First-principles data

According to r2SCAN+U, orthorhombic WO2 (Pbcn) has a density of 10.26 g/cm³. Experimentally, WO2 (P21/c) has a density of 11.05 g/cm³.
According to r2SCAN meta-GGA, orthorhombic RhMo2B2 (Immm) has a density of 9.46 g/cm³, a cohesive energy of 6.25 eV/atom and a states at Fermi level of 0.396 per eV per atom.
According to r2SCAN meta-GGA, trigonal WCrN2 (P-3m1) has a density of 11.61 g/cm³, an energy above competing phases of 141 meV/atom, a cohesive energy of 5.79 eV/atom and a states at Fermi level of 0.28 per eV per atom.
According to r2SCAN meta-GGA, triclinic NbLi4O5 (P-1) has a density of 3.59 g/cm³.
At the r2SCAN meta-GGA level, CaNi5 (P6/mmm) shows a density of 6.90 g/cm³, an energy above competing phases of 1 meV/atom, a cohesive energy of 4.30 eV/atom and a states at Fermi level of 0.87 per eV per atom. Measurements on it find a density of 6.5 g/cm³.
At the r2SCAN+rVV10 level, Zn3O2Te (Pm) shows a density of 5.57 g/cm³, an energy above competing phases of 59 meV/atom and a cohesive energy of 3.44 eV/atom.
According to r2SCAN meta-GGA, Mn2Tl3As2 (I4/mmm) has a density of 8.52 g/cm³, an energy above competing phases of 10 meV/atom, a cohesive energy of 2.89 eV/atom and a states at Fermi level of 0.15 per eV per atom.
According to r2SCAN meta-GGA, monoclinic RuIn2SrO6 (P2_1/c) has a density of 6.80 g/cm³, an energy above competing phases of 58 meV/atom, a cohesive energy of 4.89 eV/atom and a states at Fermi level of 0.10 per eV per atom.
At the r2SCAN+rVV10 level, monoclinic MoZrAlS5 (C2/m) shows a density of 3.93 g/cm³, an energy above competing phases of 29 meV/atom and a cohesive energy of 5.22 eV/atom.
According to r2SCAN meta-GGA, cubic IrSi (P2_13) has a density of 13.81 g/cm³, an energy above competing phases of 131 meV/atom, a cohesive energy of 6.50 eV/atom and a states at Fermi level of 0.07 per eV per atom. In experiments on IrSi (MnP type, Pnma), the density is 13.067 g/cm³ (X-ray density).
At the DFT (PBEsol) level, hexagonal Rb19Cs5Te12 (P-62m) shows a density of 3.68 g/cm³.
According to r2SCAN meta-GGA, ZnPd2SiO5 (P2221) has a density of 5.73 g/cm³, an energy above competing phases of 58 meV/atom, a cohesive energy of 4.76 eV/atom and a states at Fermi level of 0.06 per eV per atom.
At the r2SCAN+rVV10 level, triclinic ordered ScSn0.5Si0.5Se3 (P-1) shows a density of 4.03 g/cm³, an energy above competing phases of 48 meV/atom and a cohesive energy of 4.48 eV/atom.
According to r2SCAN meta-GGA, CaTh2Sc (P4/mmm) has a density of 7.11 g/cm³, an energy above competing phases of 139 meV/atom and a cohesive energy of 4.36 eV/atom.
At the r2SCAN meta-GGA level, orthorhombic Al6Cu5LiTe12 (P222_1) shows a density of 5.03 g/cm³, an energy above competing phases of 3 meV/atom and a cohesive energy of 3.40 eV/atom.
At the r2SCAN+rVV10 level, triclinic AuFeZnSe3 (P1) shows a density of 6.69 g/cm³, an energy above competing phases of 48 meV/atom, a cohesive energy of 3.49 eV/atom and a states at Fermi level of 0.07 per eV per atom.